When Ba2O6RuZr [Fm-3m] is calculated with SevenNet-l3i5 (machine-learned potential) (remark: without LO-TO splitting), the top zone-centre optical mode is 739 cm⁻¹.
When NaPSeTe [R3m] is calculated with PET-MAD-S 1.6 (machine-learned potential), the softest optical mode frequency at q = 0 (negative if unstable) is -85.22 cm⁻¹.
When CW [P6_3mc] is calculated with r2SCAN meta-GGA, the average DOS within approximately ±0.2 eV of the Fermi level is 0.233 states/eV per atom and the avg. Fermi velocity vF is 3.524 10⁵ m/s.
When hexagonal NiSe [P63/mmc] (+1% biaxial strain in the (0001) plane) is calculated with DFT (PBEsol), the average DOS within approximately ±0.2 eV of the Fermi level is 0.662 states/eV per atom, the total energy per atom referenced to zero strain is 1.934 meV per atom and the mean in-plane normal stress in the tension-positive convention is 2.111 GPa.